Simulation summary

diffusion of the O interstitial or interstitialcy along the Σ17 (410)[001] symmetric tilt grain boundary in rock-salt TiN
functional: PBEsol
remark: not checked against measurements
E_segr vs the same defect in bulk TiN (<0 = bound): -5.78 eV